DFT results

Al₄Pt₂Ru in No. 166
functional: PBEsol
frequency of the lowest Γ-point optical mode (negative values denote imaginary frequencies): 92.93 cm-1

B₄PAs₂Sb in No. 160, under biaxial strain of +1% in the (112̄0) plane
functional: HSE06
frequency of the lowest Γ-point optical mode (negative values denote imaginary frequencies): 95.53 cm-1

CeOHI in No. 166
functional: rVV10
frequency of the lowest Γ-point optical mode (negative values denote imaginary frequencies): 45.58 cm-1

InTlNa₂Br₄ in No. 10, uniaxial strain ε = +1.5% along [100]
functional: PBEsol
frequency of the lowest Γ-point optical mode (negative values denote imaginary frequencies): 29.16 cm-1

MgPb3SnSe5 in R3m, on the lattice of MgPb3SnS5
functional: PET-OMAD-S (machine-learned potential)
frequency of the lowest Γ-point optical mode (negative values denote imaginary frequencies): 42.19 cm-1

MgNaCsSe₂ in No. 119
functional: PBEsol
frequency of the lowest Γ-point optical mode (negative values denote imaginary frequencies): 42.42 cm-1
mean electronic dielectric constant ε∞: 4.425
onset of the high-absorption region (α ≥ 10/μm): 3.333 eV
reflectance R at λ = 589 nm: 17.91 %
n(589 nm): 2.468
optical extinction coefficient at a wavelength of 589 nm: 0.004

PdRhIn2 in P4/mmm
functional: PET-OMat-S (machine-learned potential)
frequency of the lowest Γ-point optical mode (negative values denote imaginary frequencies): 81.62 cm-1

bismuth oxysulfide (Bi₂O₂S) in No. 164
functional: r2SCAN
frequency of the lowest Γ-point optical mode (negative values denote imaginary frequencies): 66.82 cm-1

TiNi2Si2 in I4/mmm, at 10 GPa
functional: SevenNet-0 (machine-learned potential)
frequency of the lowest Γ-point optical mode (negative values denote imaginary frequencies): 124.8 cm-1

TaMo3Se7Te in P3m1, at 3 GPa
functional: r2SCAN+D3(BJ)
frequency of the lowest Γ-point optical mode (negative values denote imaginary frequencies): 21.26 cm-1

zinc-blende SiGe, uniaxial strain ε = +1.2% along [001]
functional: PET-OMAD-S (machine-learned potential)
frequency of the lowest Γ-point optical mode (negative values denote imaginary frequencies): 400.1 cm-1

Al₄Co₆NbTa in No. 139, under biaxial strain of -2.25% in the (001) plane
functional: MACE-MPA-0 (machine-learned potential)
frequency of the lowest Γ-point optical mode (negative values denote imaginary frequencies): 89.77 cm-1

ZnPdLaGe₂ in No. 119, under biaxial strain of -2% in the (110) plane
functional: PBEsol
frequency of the lowest Γ-point optical mode (negative values denote imaginary frequencies): 32.52 cm-1

Zn₃Cd₃SeTe₅ in No. 156, uniaxial strain ε = +1% along [0001]
functional: r2SCAN
frequency of the lowest Γ-point optical mode (negative values denote imaginary frequencies): 20.70 cm-1

Sn₂STe in No. 166, P = 2 GPa
functional: LDA
frequency of the lowest Γ-point optical mode (negative values denote imaginary frequencies): 16.87 cm-1

LaBr2I in R-3m
functional: rVV10
frequency of the lowest Γ-point optical mode (negative values denote imaginary frequencies): 36.55 cm-1

LiAu in No. 141
functional: PET-MAD-S 1.6 (machine-learned potential)
frequency of the lowest Γ-point optical mode (negative values denote imaginary frequencies): 77.62 cm-1

beta-gold monoselenide in No. 12, uniaxial strain ε = +1.5% along [001]
functional: HSE06+D3(BJ)
frequency of the lowest Γ-point optical mode (negative values denote imaginary frequencies): 55.96 cm-1

Ti₂SiSb₃ in No. 115
functional: PBEsol
frequency of the lowest Γ-point optical mode (negative values denote imaginary frequencies): 93.08 cm-1
e-ph resistivity at 300 K (I ∥ ab): 25.23 μΩ-cm
phonon-limited resistivity along the c axis at 300 K: 125.5 μΩ-cm
λe-ph: 0.270
electronic MFP λe (T = 300 K): 7.869 nm

rhombohedral Ca3SiO5 in R3m
functional: r2SCAN
frequency of the lowest Γ-point optical mode (negative values denote imaginary frequencies): 68.11 cm-1
mean electronic dielectric constant ε∞: 3.037
isotropically averaged refractive index n(λ → ∞): 1.743
Δn (ne − no): 0.002
experiment: refractive index 1.718 (hatrurite, at 589 nm, along c), size of the birefringence 0.006 (hatrurite, at 589 nm, approximate value, natural mineral)

Al₂CuCo₃ in No. 99
functional: PBEsol
frequency of the lowest Γ-point optical mode (negative values denote imaginary frequencies): 140.3 cm-1

Cu₃Ti in No. 221
functional: MACE-MPA-0 (machine-learned potential)
frequency of the lowest Γ-point optical mode (negative values denote imaginary frequencies): 125.0 cm-1

HRhS2 in Pmn21
functional: vdW-DF-cx
frequency of the lowest Γ-point optical mode (negative values denote imaginary frequencies): 94.50 cm-1

Ta2WCO2 in Amm2
functional: PBEsol
frequency of the lowest Γ-point optical mode (negative values denote imaginary frequencies): -105.4 cm-1